PET-OMat-S (machine-learned potential) predicts that TaNiGa (P-62m, no. 189) (biaxial ε∥ = -2%, (0001) plane) has a cell volume per atom of 14 Å3/atom.

vdW-DF3-opt1 gives Kr (P63/mmc) a computed direct band gap of 7.052 eV. As measured, Kr (solid, Fm-3m) has a band gap of 11.6 eV (single crystal).